Computed values

1. Si<sub>3</sub>N<sub>4</sub>/Si(111), N atom (bonded to 3 Si at 1.72 to 1.79 Å; 0.0 Å from the defect's centre; 5.1 Å into the amorphous Si3N4 from the interface) at an N dangling bond (backed by three Si) (charge -1; 5.1 Å into the amorphous Si3N4 from the interface) in a stack: r2SCAN ΔSCF on HSE06 geometries (remark: atoms' shifts narrowly missed their lab check; one small model of the interface) N 1s core-level shift relative to the same atom in the defect-free structure -2.69 eV
2. alpha-TeO2 (P41212), Nb on Te's site, with the pure elements as reservoirs: rev-vdW-DF2 with HSE06 band edges (remark: not checked against measurements) formation energy for E<sub>F</sub> in the middle of the band gap -4.71 eV, stable charge state q at midgap E<sub>F</sub> 1 e
3. initially clean Si(100)-p(2×2) with buckled dimers after adsorption of 3.4 F atoms per nm², reaction 1/2 F2(g) → F(surface), cell area 1.18 nm²: HSE06//r2SCAN+rVV10 (remark: r2SCAN+rVV10 missed its lab check on metals) coverage-averaged reaction energy, 0 → this coverage -4.78 eV, ΔE<sub>r</sub> averaged over the coverage interval starting at 1.7 nm⁻² and ending at this coverage -4.79 eV
4. clean tungsten (110) surface, reaction Mo(C6H6)2 → Mo(C6H6)* + C6H6* at a full inhibitor layer of acetylacetone (enol) (bound by Hacac → C5H7O2* + ½ H2; 2.7 per nm²), supercell area of 1.48 nm²: rev-vdW-DF2//r2SCAN+rVV10 (remark: not checked against measurements; a structure isn't fully relaxed; from a constrained structure, not a true saddle; the inhibitors move aside, over an unknown barrier) TS energy relative to separated reactants 5.54 eV, surface reaction barrier starting from the adsorbed state 6.10 eV, shift of the transition-state energy by the inhibitor, inhibited less uninhibited surface, each at its best site 8.66 eV
5. uncovered GaN(10-10) surface, reaction Hf(NMe2)4 → Hf(NMe2)3* + NMe2* (dissociative adsorption), surface supercell of 0.99 nm²: r2SCAN+rVV10 (remark: not checked against measurements; other bonds change too) E(product) − E(separated reactants) -4.34 eV
6. the gas-phase ion-pair formation e⁻ + CHBrI → CHBr⁺ + I⁻ + e⁻: CCSD(T)//ωB97X-D3(BJ) (remark: not checked against measurements) thermodynamic threshold energy at 0 K 8.36 eV
7. NiSi2, open step along [11-2] on the (111) surface, fluorite structure, unreconstructed, terrace ending in a whole Si-Ni-Si layer, one layer high, from the vicinal (021) surface with terraces 3.8 Å wide, second lowest-energy edge termination in PBEsol at midway chemical potentials, whose least coordinated atom is Ni with 4 neighbours, with 1 fewer Si atom per period than the crystal and its terraces would have: r2SCAN+rVV10 on rescaled PBEsol geometries (remark: rough, as it depends on the slab's thickness; such dipoles came out smaller than the few measured ones) step dipole moment per repeat unit (positive when it reduces the work function) 0.119 D
8. tetragonal copper dialuminide (I4/mcm), phosphorus hopping between interstitial positions, fastest direction: [001]: r2SCAN+rVV10 + harmonic transition-state theory on rescaled r2SCAN geometries and vibrations (remark: not checked against measurements; most of the impurity would be trapped at vacancies, so a measured diffusivity would be lower) base-10 logarithm of the diffusivity D (m²/s) at 100 °C -12.8, base-10 logarithm of the diffusivity D (m²/s) at 400 °C -10.1, base-10 logarithm of the diffusivity D (m²/s) at 800 °C -8.8, Arrhenius activation energy E<sub>a</sub> of diffusion at 400 °C 0.44 eV, log₁₀[D₀/(m² s⁻¹)] at 400 °C -6.7
9. hydroxylated β-Ga<sub>2</sub>O<sub>3</sub>(010) surface (5.8 terminal OH nm⁻², 5.8 bridging OH nm⁻²), reaction O-H* + MgCp2 → O-Mg(C5H5)* + CpH (first ligand exchange), surface supercell of 1.37 nm²: HSE06-D3(BJ)//r2SCAN+rVV10 (remark: r2SCAN+rVV10 missed its lab check on barriers; a higher saddle may lie on the way) barrier height referenced to the adsorbed state 0.34 eV, transition state energy with respect to the isolated reactants -1.45 eV, E<sub>b</sub>,rev referenced to the adsorbed products 0.69 eV, overall energy barrier including desorption (largest rise from any state to a later one) 0.76 eV
10. O<sub>2</sub> adsorbed on a bare Cu<sub>2</sub>O(111) slab, 0.81 intact molecules per nm²: HSE06-D3//r2SCAN+rVV10 (remark: not checked against measurements) adsorption energy (negative if bound) 0.19 eV
11. aqueous cleavage of the Si-O bond of Si(OH)3-OAs(OH)2 (a cluster model of arsenic-doped oxide) by water (helped by H3PO4), 3 extra explicit H2O, [etchant] = 1 M, associative pathway: PBE0-D3(BJ)/SMD//B3LYP-D4 (remark: this method missed its lab check; in ωB97M-V/SMD it lies below a neighboring minimum, so is no barrier from that side) Gibbs energy of activation Δ‡G for TS1 measured from the isolated reactants (formation of the Si-O bond, 25 °C) 55.0 kJ mol⁻¹
12. single Sc atom on freestanding pristine monolayer 1T-PtS<sub>2</sub>: RPBE on r2SCAN+rVV10 geometries (remark: not checked against measurements; a trap on the path costs more to leave) through-sheet diffusion barrier from where the atom lands 0.55 eV
13. near-interface V_N in a pseudomorphic Al<sub>0.25</sub>Ga<sub>0.75</sub>N/GaN(0001) heterostructure, GaN (0001) Ga-face against Al<sub>0.25</sub>Ga<sub>0.75</sub>N, interface 1, 6.0 Å into Al<sub>0.25</sub>Ga<sub>0.75</sub>N, site bonded to 1 Al + 3 Ga: HSE06 (remark: one site in one model) total spin moment in charge state 0 1 μB, d<sub>min</sub>(Ga–Ga) across the vacancy, q = 0 2.89 angstrom, Hirshfeld spin on the main spin-bearing atom, Ga, q = 0 0.20 μB
14. gaseous CoS2, name: cobalt disulfide: ωB97M-V//ωB97X-D3(BJ) (remark: a ground state's spin is unsure) energy change on relaxation and rearrangement of the cation after vertical ionization -2.38 eV, E(anion, optimized) − E(anion, neutral geometry) -0.11 eV
15. Ti4 cluster on freestanding monolayer MoS<sub>2</sub> with one in 16 top S atoms missing, lowest-energy geometry found, no chemical reaction with the support: PBEsol (remark: the same calculation in r2SCAN+rVV10 missed its lab check; rests on an intact structure that is metastable against reacting with the surface; the flat form isn't level) E<sub>form</sub> per atom (vs. bulk metal) 1.01 eV, cohesive energy per atom of the adsorbed cluster, including its bonding to the surface, vs. free atoms (positive = bound) 4.82 eV
16. amorphous In-Ga-Zn oxide (In:Ga:Zn = 5:1:6), Ga atom (with a share of the trapped electrons; neighbours O at 1.82, 1.91, 2.02 and 2.03 Å; nearest metal In at 2.85 Å; 1.67 Å from the defect) at an O vacancy (charge 0; the missing O was bonded to 1 In, 1 Ga and 2 Zn; nearest metals Ga at 1.7 Å, In at 1.8 Å, Zn at 1.9 Å, Zn at 2.8 Å and Zn at 2.9 Å): LAK ΔSCF on r2SCAN geometries (remark: not checked against measurements; a learned potential made the glass) XPS chemical shift ΔE<sub>b</sub> of the Ga 2p level relative to its mean in the defect-free film -0.44 eV
17. rutile titanium(IV) oxide, iron replacing titanium (Fe<sub>Ti</sub>), charge +1, spin 3/2, about C2v symmetry, nucleus: O with 1 Fe at 1.85 Å and 2 Ti at 1.98 to 2.07 Å, 1.85 Å from the atom with the most spin, mean of 4 alike: r2SCAN on HSE06 geometries (remark: this charge is never the stable one; the ground state is unsure) quadrupolar coupling constant χ of oxygen-17 -5.15 MHz, spin-up minus spin-down electron count in the atom's Voronoi cell 0.078 electrons
18. amorphous InGaZnO4 (cooled at 270 K/ps), Zn atom (bonded to 5 O; 3.94 Å from the defect) at an O vacancy holding two H (charge +2; as one H on metal and a hydroxyl; the missing O was bonded to 2 Ga and 1 Zn; nearest metals Ga at 1.8 Å, Zn at 1.9 Å, Ga at 2.4 Å, In at 2.8 Å and Zn at 3.6 Å): HSE06 on r2SCAN geometries (remark: such values missed their lab check; a learned potential made the glass; includes a lasting rearrangement of the glass) nuclear quadrupole coupling constant C_Q of ⁶⁷Zn -20.7 MHz
19. thiophene adsorbed on bare Rh(111), coverage 1.01 per nm², intact: rev-vdW-DF2 (remark: at best metastable, as a reacted form is lower in r2SCAN+rVV10) shortest adsorbate–surface S–Rh distance 2.28 angstrom
20. [Ru(OH)<sub>2</sub>(H<sub>2</sub>O)<sub>4</sub>]+ in water, spin-1/2 octahedral complex: ωB97M-V/SMD//B3LYP-D4 with no outer waters bond order between ruthenium and coordinated OH⁻ from Wiberg analysis 0.69, smallest Ru–O(water) Wiberg bond index (WBI) 0.25, largest Ru–water Wiberg bond order 0.31
21. gaseous n-C4F9, name: nonafluorobutyl radical: binary-encounter-Bethe (BEB) theory on Hartree-Fock orbitals with an ωB97M-V threshold (remark: not checked against measurements) E(σ<sub>max</sub>) for electron-impact ionization 128 eV
22. pyridine adsorbed on amorphous Al2O3 with 7.2 OH per nm², 0.90 intact molecules per nm²: r2SCAN+rVV10 (remark: one small patch, and a learned potential made the glass; the surface is metastable, as it has a lower form) net Bader charge of the adsorbate 0.01 e, E<sub>vac</sub>(after adsorption) − E<sub>vac</sub>(before adsorption) -1.06 eV
23. F_ad on Mo(321): detailed balance with unit sticking on optB88-vdW//rev-vdW-DF2 (remark: the same calculation in rev-vdW-DF2 missed its lab check on binding energies) common logarithm of the desorption rate coefficient k<sub>des</sub> in s⁻¹ at 200 °C -46.6, common logarithm of the desorption rate coefficient k<sub>des</sub> in s⁻¹ at 300 °C -35.9, common logarithm of the desorption rate coefficient k<sub>des</sub> in s⁻¹ at 400 °C -28.4
24. Cl at the Σ9 (111)/(-1-15)[1-10] asymmetric tilt grain boundary in fcc Cu, substitutional (Cu replaced), solute loading 3.01 atoms per nm²: PBEsol + Landauer transport (remark: the same calculation in r2SCAN missed its lab check on pure metals' clean boundaries; a lower structure may exist; the solute changed the boundary's structure; may not be converged) segregation-induced change in GB specific resistance 0.307 fΩ m², areal resistance 0.451 fΩ m², mean electron reflectance with the (111) grain as the incident side 33.0 %, mean electron reflectance with the (-1-15) grain as the incident side 34.2 %, area-normalized Landauer conductance 0.7454 ×10¹⁵ S/m²